Simulation summary

Cs2LiAgThO4 (#8) by HSE06 -> first-shell ⟨d⟩ at the Cs site 2.909 Å